formula & space group & case & functional & remark & A_iso(²⁵Mg) [MHz] & anisotropic ²⁵Mg hyperfine coupling constant b (A∥ = a + 2b) [MHz] \\
\hline
BN & F-43m & Mg on B's site next to a vacancy of B, charge -1, spin 1/2, about C1 symmetry, nucleus: Mg with 4 N at 1.86 to 1.97 Å, part of the defect, 2.81 Å from the atom with the most spin & r²SCAN on HSE06 geometries & the ground state is unsure; the isotropic part lacks core polarization & -0.05 & -0.11 \\
magnesium oxide MgO & - & iron dopant on a magnesium site (Fe(Mg)), charge -1, spin 3/2, about D2h symmetry, nucleus: Mg with 6 O at 2.01 to 2.11 Å, 4.23 Å from the atom with the most spin, mean of 2 alike & DD-PBE0 on HSE06 geometries & the isotropic part lacks core polarization & -0.59 & -0.09 \\